Simulation summary

crystal  space group  system  method  result
STeZr  C2/m  temperature: 600, bands: hse06  Boltzmann transport at a constant relaxation time (r2SCAN's bands fitted to HSE06's, with spin-orbit coupling)  thermopower of the undoped material at 600 K 84 uV/K
tungsten silicide  Cccm  -  Boltzmann transport at a constant relaxation time (r2SCAN's bands fitted to HSE06's, with spin-orbit coupling)  thermopower of the undoped material at 600 K -36 uV/K; n-type conductivity mass at 600 K and a doping level of 10²⁰ cm⁻³ 0.29 m_e; thermopower at 600 K for electron doping of 10²⁰ cm⁻³ within the constant scattering time approximation -50 uV/K; transport effective mass of holes for p = 10²⁰ cm⁻³ at 600 K 0.36 m_e; S (p-type, 10²⁰ cm⁻³, 600 K, constant τ) -1 uV/K; n-type Fermi surface complexity factor Nv*K* at 10²⁰ cm⁻³ and 600 K 3.2